DFT results

| compound | symmetry | system | theory | remark | magnetic moment [μB/atom] |
|---|---|---|---|---|---|
| Mn2FePtNi8 | Cm | +0.8% biaxial strain in the (100) plane | DFT-HSE06 | - | 1.4 |
| FeS | P-6m2 | - | PBEsol+SOC | not the ground state | 1.1 |
| tetragonal Al2PtRu2IrMn2 | P-4m2 | on the lattice of Mn2IrCo2PtAl2 | DFT-HSE06 | - | 1.0 |
| tetragonal CuAgCo5 | I4mm | - | DFT-r2SCAN | - | 1.3 |
| CsCl-type PuTe | - | - | mBEEF | - | 3.0 |
| tetragonal NiPd2CoFe4 | I4/mmm | +2.4% biaxial strain in the (001) plane, other dimensions held | DFT-r2SCAN | - | 1.9 |
| cubic MgAu2Gd | Fm-3m | - | DFT-PBEsol | - | 1.8 |
| rhombohedral NiPtF2 | R-3m | - | mBEEF | - | 0.5 |
| hexagonal Mn3N | P6_322 | +1.6% biaxial strain in the (10-10) plane | DFT-r2SCAN | - | 2.3 |
| monoclinic Co6PtIrSi4 | Pm | - | DFT (LDA) | - | 0.1 |
| Eu2STe | P4/mmm | +2% uniaxial strain along [100] | DFT-r2SCAN | - | 3.5 |
| trigonal Co4SrBaO8 | P-3 | +3% uniaxial strain along [0001] | OFR2 | - | 0.0 |
| CoRu5Sn6 | C2/m | - | DFT-PBEsol | - | 0.2 |
| orthorhombic AuUCsSe3 | Cmcm | - | PBEsol+SOC | - | 0.3 |
| rhombohedral Ni3Fe3Cu | R3m | - | mBEEF | - | 1.5 |
| cubic InSm3O | Pm-3m | - | DFT-r2SCAN | - | 3.5 |
| tetragonal CrRaS2 | P4/nmm | +1.5% biaxial strain in the (001) plane | DFT-PBEsol | - | 1.0 |
| tetragonal Gd3S2F4 | I4/mmm | +3% uniaxial strain along [001] | DFT-HSE06 | - | 2.3 |
| orthorhombic NiPdCo2Ru4 | Amm2 | - | DFT (LDA) | - | 0.4 |
| orthorhombic PtNiCo2La2 | Imm2 | - | DFT-PBEsol | - | 0.1 |
| monoclinic VTiMnTe4 | Cm | - | DFT (LDA) | not the ground state | 0.6 |
| hexagonal Al3PtTi2 | P6_3/mmc | - | DFT-r2SCAN | - | 0.4 |
| cubic C4H12Br4FeP | F-43m | +1% biaxial strain in the (001) plane | DFT (LDA) | - | 0.2 |
| tetragonal FeCs2F5 | P4/mmm | - | B1WC | - | 0.0 |